Computed values

formula; space group; case; theory; remark; work function φ [eV]
TiTa6Nb2 (10-10); P-3m1; 8.0 Å film; PBEsol; -; 4.03
Sc3Au2Cu (110); P4/mmm; 4.7 Å film; r2SCAN; -; 3.69
TiTa; P4/nmm; (100) surface, 14.7 Å film; HSE06; -; 3.48
MgZn2-type KNa2 (10-10); -; 12.7 Å film; PBEsol; -; 2.46
Ca2LaGa6 (10-10); P6/mmm; 6.4 Å film; PBEsol; -; 3.93
HfNb2Si2; P4/mbm; (100) surface, 10.2 Å film; HISS+SOC; -; 4.05
Ti2TaNbO8 (001); Immm; 10.1 Å film; r2SCAN; -; 4.25
Sc3Pt2Al; Immm; (100) surface, 5.3 Å film; HSE06; -; 3.53
Nb3Si2 (101); P4/mbm; 6.2 Å film; r2SCAN; -; 3.82
Pd2NiSn4; R-3m; (10-11) surface, 7.2 Å film; PBEsol; -; 4.31
titanium(IV) selenide; R-3m; sheet, 3 layers; LDA; doubtful; 5.62
Pd2InSb (001); P21/c; 15.4 Å film; PBEsol; -; 4.43